DFT results

| compound | space group | system | functional | atomic volume [Å^3/atom] |
|---|---|---|---|---|
| ZrTi5C4 | P3m1, trigonal | - | r²SCAN+D3(BJ)-ATM | 12.7 |
| Xe | P6_3/mmc, hexagonal | at 2 GPa | PBEsol+D3 | 44.2 |